Relaxed structures from a DFT study of a recoiling In atom in InP (F-43m); bonded to 4 P, 144-atom cell at 0 K, 3° from pointing at a bonded neighbour, on a line that passes 0.1 Å from the P atom 2.5 Å ahead

They can include metastable forms, forms that only their symmetry keeps from distorting, and reference structures, such as a clean host or a free molecule. Many lattices were held, and may come from another functional. Learned potentials proposed many of the starting structures, and made any amorphous part.

A supercell (72 In and 72 P atoms), relaxed in r2SCAN:
144
Lattice="11.8041 -8.8531 -8.8531 11.8041 -8.8531 8.8531 -11.8041 -8.8531 8.8531" pbc="T T T"
In 8.853 -8.853 -5.902
P 7.378 -10.329 -4.427
P 13.28 -10.329 -4.427
In 8.853 -11.804 -2.951
In 14.755 -11.804 -2.951
In 5.902 -8.853 -2.951
In 11.804 -8.853 -2.951
P 7.378 -13.28 -1.476
P 13.28 -13.28 -1.476
P 4.427 -10.329 -1.476
P 10.329 -10.329 -1.476
P 7.378 -7.378 -1.476
P 4.427 -4.427 -1.476
In 2.951 -14.755 0
In 8.853 -14.755 0
In 14.755 -14.755 0
In 0 -11.804 0
In 5.902 -11.804 0
In 11.804 -11.804 0
In 2.951 -8.853 0
In 8.853 -8.853 0
In 0 -5.902 0
In 5.902 -5.902 0
In 2.951 -2.951 0
In 0 0 0
P 1.476 -16.231 1.476
P 7.378 -16.231 1.476
P 13.28 -16.231 1.476
P 19.182 -16.231 1.476
P -1.476 -13.28 1.476
P 4.427 -13.28 1.476
P 10.329 -13.28 1.476
P 16.231 -13.28 1.476
P 1.476 -10.329 1.476
P 7.378 -10.329 1.476
P 13.28 -10.329 1.476
P -1.476 -7.378 1.476
P 4.427 -7.378 1.476
P 1.476 -4.427 1.476
P -1.476 -1.476 1.476
In 2.951 -17.706 2.951
In 8.853 -17.706 2.951
In 14.755 -17.706 2.951
In 0 -14.755 2.951
In 5.902 -14.755 2.951
In 11.804 -14.755 2.951
In 17.706 -14.755 2.951
In -2.951 -11.804 2.951
In 2.951 -11.804 2.951
In 8.853 -11.804 2.951
In 14.755 -11.804 2.951
In 0 -8.853 2.951
In 5.902 -8.853 2.951
In 11.804 -8.853 2.951
In -2.951 -5.902 2.951
In 2.951 -5.902 2.951
In 0 -2.951 2.951
P 7.378 -19.182 4.427
P 13.28 -19.182 4.427
P -1.476 -16.231 4.427
P 4.427 -16.231 4.427
P 10.329 -16.231 4.427
P 16.231 -16.231 4.427
P -4.427 -13.28 4.427
P 1.476 -13.28 4.427
P 7.378 -13.28 4.427
P 13.28 -13.28 4.427
P -1.476 -10.329 4.427
P 4.427 -10.329 4.427
P 10.329 -10.329 4.427
P -4.427 -7.378 4.427
P 1.476 -7.378 4.427
P 7.378 -7.378 4.427
P -1.476 -4.427 4.427
P 4.427 -4.427 4.427
In 8.853 -20.657 5.902
In 14.755 -20.657 5.902
In 5.902 -17.706 5.902
In 11.804 -17.706 5.902
In -2.951 -14.755 5.902
In 2.951 -14.755 5.902
In 8.853 -14.755 5.902
In 14.755 -14.755 5.902
In -5.902 -11.804 5.902
In 0 -11.804 5.902
In 5.902 -11.804 5.902
In 11.804 -11.804 5.902
In -2.951 -8.853 5.902
In 2.951 -8.853 5.902
In 8.853 -8.853 5.902
In -5.902 -5.902 5.902
In 0 -5.902 5.902
In 5.902 -5.902 5.902
P 7.378 -22.133 7.378
P 13.28 -22.133 7.378
P 4.427 -19.182 7.378
P 10.329 -19.182 7.378
P 1.476 -16.231 7.378
P 7.378 -16.231 7.378
P 13.28 -16.231 7.378
P -1.476 -13.28 7.378
P 4.427 -13.28 7.378
P 10.329 -13.28 7.378
P -4.427 -10.329 7.378
P 1.476 -10.329 7.378
P 7.378 -10.329 7.378
P 13.28 -10.329 7.378
P -7.378 -7.378 7.378
P -1.476 -7.378 7.378
P 4.427 -7.378 7.378
In 8.853 -23.608 8.853
In 5.902 -20.657 8.853
In 2.951 -17.706 8.853
In 8.853 -17.706 8.853
In 0 -14.755 8.853
In 5.902 -14.755 8.853
In -2.951 -11.804 8.853
In 2.951 -11.804 8.853
In 8.853 -11.804 8.853
In -5.902 -8.853 8.853
In 0 -8.853 8.853
In 5.902 -8.853 8.853
P 7.378 -19.182 10.329
P -1.476 -16.231 10.329
P 4.427 -16.231 10.329
P -4.427 -13.28 10.329
P 1.476 -13.28 10.329
P 7.378 -13.28 10.329
P -7.378 -10.329 10.329
P -1.476 -10.329 10.329
P 4.427 -10.329 10.329
In 5.902 -17.706 11.804
In -2.951 -14.755 11.804
In 2.951 -14.755 11.804
In -5.902 -11.804 11.804
In 0 -11.804 11.804
In 5.902 -11.804 11.804
P 4.427 -19.182 13.28
P 1.476 -16.231 13.28
P -1.476 -13.28 13.28
P 4.427 -13.28 13.28
In 2.951 -17.706 14.755
In 0 -14.755 14.755
P -1.476 -16.231 16.231

A supercell after a recoil (72 In and 72 P atoms), relaxed in r2SCAN:
144
Lattice="11.8041 -8.8531 -8.8531 11.8041 -8.8531 8.8531 -11.8041 -8.8531 8.8531" pbc="T T T"
P 10.442 -10.261 -7.311
In 12.181 -11.595 -5.99
In 8.901 -8.83 -5.811
P 9.41 -12.463 -4.854
P 16.304 -13.201 -4.357
P 13.437 -10.189 -4.33
P 7.267 -10.138 -4.341
In 17.801 -14.657 -2.872
In 14.865 -11.719 -2.855
In 5.845 -8.686 -2.865
In 5.88 -14.719 -2.821
In 8.636 -11.567 -2.683
In 12.086 -14.849 -2.64
P 4.559 -4.376 -1.49
P 4.432 -16.207 -1.38
P 10.382 -16.177 -1.353
P 16.314 -16.155 -1.415
P 4.466 -10.271 -1.413
P 10.38 -10.262 -1.389
P 7.441 -7.31 -1.42
P 7.346 -13.25 -1.321
P 13.435 -13.194 -1.318
In 3.142 -2.837 -0.082
In 0.05 -17.62 0.031
In 11.87 -17.669 0.106
In 5.979 -17.649 0.055
In 17.792 -17.646 0.052
In 2.968 -14.695 0.067
In 8.893 -14.684 0.115
In 14.899 -14.683 0.137
In 11.854 -11.752 0.089
In 5.902 -11.728 0.12
In 3.026 -8.785 0.065
In 8.916 -8.768 0.082
In 6 -5.819 0.052
P 1.587 -10.383 1.444
P 1.688 -4.385 1.384
P 4.503 -19.119 1.537
P 16.222 -19.069 1.484
P 1.524 -16.176 1.543
P 19.274 -16.187 1.525
P 13.33 -16.143 1.534
P -1.42 -13.198 1.502
P 16.368 -13.177 1.546
P 7.445 -10.271 1.538
P 13.337 -10.272 1.534
P 4.535 -7.332 1.511
P 10.391 -19.141 1.554
P 7.441 -16.195 1.554
P 4.476 -13.262 1.553
P 10.384 -13.22 1.557
In -0.387 -6.439 2.433
In -3.004 -11.691 2.847
In 5.994 -20.567 3.037
In 11.872 -20.626 3.021
In 17.675 -20.5 2.978
In 8.917 -17.666 3.046
In 3.074 -17.581 3.01
In 14.774 -17.628 3.011
In 0.014 -14.689 2.97
In 5.981 -14.702 3.035
In 11.831 -14.721 3.039
In 17.812 -14.686 2.995
In 3.032 -11.804 3.03
In 14.816 -11.766 2.999
In 8.908 -11.747 3.028
In 5.996 -8.792 3.02
In 3.125 -5.841 2.988
In 0.303 -9.187 3.181
In -3.786 -5.507 3.284
P -0.569 -4.7 4.239
P 16.254 -16.112 4.435
P -4.314 -13.212 4.45
P 16.303 -22.079 4.471
P 10.372 -22.036 4.518
P 7.447 -19.12 4.527
P 13.341 -19.134 4.476
P -1.423 -16.177 4.476
P 4.536 -16.169 4.519
P 10.387 -16.194 4.514
P 1.487 -13.229 4.464
P 7.472 -13.245 4.496
P 13.3 -13.203 4.474
P -1.478 -10.333 4.483
P 4.538 -10.314 4.465
P 10.371 -10.241 4.477
P 1.64 -7.387 4.483
P 7.438 -7.3 4.494
P -4.523 -7.471 4.55
In 11.869 -23.534 5.931
In 14.807 -20.612 5.947
In -2.889 -14.694 5.946
In 2.969 -14.716 5.911
In 14.819 -14.65 5.905
In -5.795 -11.732 5.886
In 11.838 -11.717 5.937
In 11.757 -17.798 5.989
In 0.036 -17.642 5.955
In 8.792 -14.845 6.017
In 0.043 -11.781 5.982
In 5.994 -11.791 5.97
In 3.129 -8.888 6.005
In -2.843 -8.778 5.978
In 8.904 -8.782 5.973
In 8.998 -20.486 6.073
In 6.067 -17.582 6.06
P 13.393 -16.261 7.317
P 10.392 -25.003 7.413
P 13.336 -22.076 7.424
P 7.448 -22.03 7.442
P 1.523 -16.186 7.428
P 4.415 -13.222 7.365
P 10.318 -13.222 7.379
P -4.351 -10.262 7.416
P 1.516 -10.263 7.422
P 7.46 -10.291 7.448
P 13.332 -10.262 7.415
P 4.53 -19.11 7.452
P -1.428 -13.237 7.453
P 10.228 -18.92 7.631
P 7.604 -16.348 7.635
In 12.056 -14.576 8.539
In 5.898 -14.835 8.674
In 11.746 -20.565 8.761
In 8.91 -23.527 8.892
In 3.017 -17.661 8.9
In 0.069 -14.708 8.913
In 2.994 -11.764 8.888
In -2.89 -11.736 8.915
In 6.08 -20.482 8.98
In 8.939 -11.754 8.968
P 7.641 -18.907 10.196
P 7.159 -13.162 10.15
P 4.492 -16.184 10.357
P -1.42 -16.149 10.406
P -4.363 -13.202 10.401
P 1.54 -13.23 10.382
In 5.969 -17.805 11.702
In 3.038 -14.715 11.829
In 0.066 -17.64 11.855
In -2.879 -14.662 11.891
P 4.476 -19.132 13.314
P 1.542 -16.161 13.318
In 3.004 -17.653 14.773
